Simulation summary

Q: What does rev-vdW-DF2 give for the reaction CH3C(CH)(O)O* → CH3C(C)(O)O* + H* on Ir(100)?
A: The transition-state C–H bond length for the bond being broken is 1.46 Å, the ν‡ (magnitude of the imaginary frequency, fixed slab) is 743 cm⁻¹, the net Bader charge of the adsorbate at the transition state is -0.93 e and the change in forward activation energy on including zero-point energy is -0.14 eV.

Task: estimate the rev-vdW-DF2 result for the conversion of adsorbed CH3C(O)2CHC(CH2)O and adsorbed oxygen into adsorbed CH3C(O)2CC(CH2)O and adsorbed OH on Mo(111).
Answer: transition-state C–H bond length for the bond being broken 1.44 Å, H···O distance in the TS geometry (bond making) 1.27 Å, ν‡ (magnitude of the imaginary frequency, fixed slab) 1418 cm⁻¹, net Bader charge of the adsorbate at the transition state -3.15 e and change in forward activation energy on including zero-point energy -0.17 eV

Task: estimate the rev-vdW-DF2 result for the reaction Ti(C6H6)2* → Ti(cyclo[CCHCHCHCHCH])(C6H6)* + H* on Si-terminated C54-TiSi2(111) precovered with 5.5 I per nm² (supercell area of 1.82 nm²) (remark: the barrier may be too low, as DFT didn't follow the whole path).
Answer: transition-state C–H bond length for the bond being broken 1.55 Å, ν‡ (magnitude of the imaginary frequency, fixed slab) 685 cm⁻¹, net Bader charge of the adsorbate at the transition state 0.07 e and change in forward activation energy on including zero-point energy -0.17 eV

Q: What does rev-vdW-DF2 give for the reaction Ni(EtCp)2* → Ni(cyclo[C(CHCH3)CHCHCHCH])(EtCp)* + H* on Ni/Si-terminated NiSi(111) precovered with 3.9 CH3 per nm² (supercell area of 1.54 nm²)?
A: The transition-state C–H bond length for the bond being broken is 1.61 Å, the ν‡ (magnitude of the imaginary frequency, fixed slab) is 661 cm⁻¹, the net Bader charge of the adsorbate at the transition state is -0.81 e and the change in forward activation energy on including zero-point energy is -0.17 eV.

Q: What does rev-vdW-DF2 give for the reaction Co(iPr-amd)2* → Co(CH3CH(CH3)NC(CH2)NCH(CH3)CH3)(iPr-amd)* + H* on Si-terminated CoSi2(111) precovered with 6.1 Co per nm² (1.49 nm² cell, iPr-amd: N,N'-diisopropylacetamidinate) (remark: the program warned about an electronic state)?
A: The transition-state C–H bond length for the bond being broken is 1.52 Å, the ν‡ (magnitude of the imaginary frequency, fixed slab) is 807 cm⁻¹, the net Bader charge of the adsorbate at the transition state is -0.87 e and the change in forward activation energy on including zero-point energy is -0.11 eV.

Task: estimate the rev-vdW-DF2 result for the reaction Rh(C2H4)2(acac)* → Rh(CH3C(O)CHC(CH2)O)(C2H4)2* + H* on Rh(111) precovered with 15.9 Zn per nm² (1.57 nm² cell, acac: acetylacetonate).
Answer: transition-state C–H bond length for the bond being broken 2.02 Å, ν‡ (magnitude of the imaginary frequency, fixed slab) 143 cm⁻¹, net Bader charge of the adsorbate at the transition state -0.80 e and change in forward activation energy on including zero-point energy -0.22 eV

Q: What does rev-vdW-DF2 give for the reaction CH3C(CH2)CH2* → tmm* + H* on Al/Cu-terminated η2-CuAl(001) (axes b < c < a) (tmm: trimethylenemethane) (remark: the barrier may be too low, as DFT didn't follow the whole path)?
A: The transition-state C–H bond length for the bond being broken is 1.80 Å, the ν‡ (magnitude of the imaginary frequency, fixed slab) is 469 cm⁻¹, the net Bader charge of the adsorbate at the transition state is -1.48 e and the change in forward activation energy on including zero-point energy is -0.19 eV.

Task: estimate the rev-vdW-DF2 result for the reaction Ru(Me-amd)2(CO)2* → Ru(CH3NC(CH3)NCH2)(Me-amd)(CO)2* + H* on Ru(0001) precovered with 23.9 B per nm² (1.59 nm² cell, Me-amd: N,N'-dimethylacetamidinate) (remark: the saddle has no imaginary mode on a rigid slab; the surface itself rearranges; the search may have missed a lower arrangement of the layer).
Answer: transition-state C–H bond length for the bond being broken 1.98 Å, net Bader charge of the adsorbate at the transition state -1.52 e and change in forward activation energy on including zero-point energy -0.10 eV

Q: What does rev-vdW-DF2 give for the reaction MoH2Cp2* → MoH2(cyclo[CCHCHCHCH])(Cp)* + H* on Mo/Si-terminated tetragonal MoSi2(110)?
A: The transition-state C–H bond length for the bond being broken is 1.53 Å, the ν‡ (magnitude of the imaginary frequency, fixed slab) is 754 cm⁻¹, the net Bader charge of the adsorbate at the transition state is -0.97 e and the change in forward activation energy on including zero-point energy is -0.17 eV.